DFT results

The Hfᵢ defect in baddeleyite-type HfO₂ (total magnetic moment 0 μB for q = +4 and 1 μB for q = +3) was studied in DD-r2SCAN (remark: an unsure charge correction; the host also self-traps holes; such values missed their lab check), where its PL band width W(0 K) for hole capture by the +3 state equals 0.50 eV.
Within HSE06, a V_{Si}-S_{Si} pair in Si (total magnetic moment 1 μB for q = +1 and 0 μB for q = 0) (remark: the spin is unsure; such values missed their lab check) is found to have a full width at half maximum of the emission band at 0 K for electron capture at charge +1 of 0.07 eV and a PL band width W(0 K) for hole capture by the 0 state of 0.08 eV.
The Os_{Si} defect in beta-Si₃N₄ (total magnetic moment 0 μB for q = -2 and 1 μB for q = -3) was studied in r2SCAN (remark: one charge is never the lowest (negative U); the spin is unsure; such values missed their lab check), where its full width at half maximum of the emission band at 0 K for electron capture at charge -2 equals 0.48 eV and its PL band width W(0 K) for hole capture by the -3 state equals 0.54 eV.
Within DD-r2SCAN, the Feᵢ defect in 4H-SiC (space group P6₃mc) (net spin moment: 0 μB for charge +2, 1 μB for charge +1, metastable defect configuration for charge +1) (remark: a lower electronic state was found; such values missed their lab check) is found to have a full width at half maximum of the emission band at 0 K for electron capture at charge +2 of 0.40 eV and a PL band width W(0 K) for hole capture by the +1 state of 0.43 eV.
Within DD-r2SCAN, the W_{Zr} defect in monoclinic ZrO₂ (space group P2₁/c) (total magnetic moment 0 μB for q = +2 and 1 μB for q = +1) (remark: the host also self-traps holes; such values missed their lab check) is found to have a PL band width W(0 K) for hole capture by the +1 state of 0.55 eV.
A vacancy of O next to a vacancy of Si in α-quartz SiO2 (space group P3221) (net spin 0 μB at charge +2 and 1 μB at charge +1, in a metastable form at charge +1) was studied in DD-r2SCAN (remark: one charge is never the lowest (negative U); such values missed their lab check), where its full width at half maximum of the emission band at 0 K for electron capture at charge +2 equals 0.77 eV and its PL band width W(0 K) for hole capture by the +1 state equals 0.75 eV.
The Au_{Ga} defect in GaN (total magnetic moment 3 μB for q = +1 and 2 μB for q = 0) was studied in HISS (remark: such values missed their lab check), where its full width at half maximum of the emission band at 0 K for electron capture at charge +1 equals 0.31 eV and its PL band width W(0 K) for hole capture by the 0 state equals 0.33 eV.